r2SCAN+rVV10 run on intermetallic Rh₃Co₄ (R3̄m, rhombohedral) finished: density of states within about 0.2 eV of the Fermi level = 0.995 states/eV per atom, spin polarisation near the Fermi level = -63.53 %, largest spin moment on one atom = 2.150 μB